r²SCAN predicts that the (010) face of Li5NbP3 [Imm2] has a surface energy of 0.48 J m-2. r²SCAN predicts that the (211) face of L12 HfPt3 [Pm-3m] has a surface energy of 2.34 J m-2.